Simulation summary

Q: What does HSE06-D3(BJ)//r2SCAN+rVV10 with a CCSD(T) cluster correction give for the etch step (*Ge)SiHF2 + HF(g) → *GeH + SiHF3(g) (HF breaking the last Si-Ge back bond) on H-terminated Ge(111) (one H per surface Ge atom) (1.25 nm² slab model) (remark: not checked against measurements)?
A: The ΔE_ads prior to reaction (< 0 when bound) is -0.21 eV, the ΔE_rxn with reactants and products at infinite separation is -1.28 eV, the relative energy of the adsorbed product state (separated reactants = 0) is -1.45 eV and the desorption energy of the gas-phase product is 0.18 eV.

Task: estimate the RPBE//r2SCAN+rVV10 result for the reaction SiH3CH3(g) → SiH3* + CH3* (dissociative adsorption) at two top atoms that surface each other across a trough (bare Si and bare Si) on otherwise H-terminated Si(110) (lateral cell area of 1.25 nm²) (remark: not checked against measurements).
Answer: adsorption energy of the reactant before it reacts (negative values mean binding) 0.12 eV and reaction energy with the separated reactants as the zero of energy, to the product -1.51 eV